{"compound": "Ni2SiP", "space_group": "Pbca", "method": "DFT-r2SCAN", "nearest neighbours (Ni–P) [Å]": 2.22, "nearest neighbours (Ni–Si) [Å]": 2.29}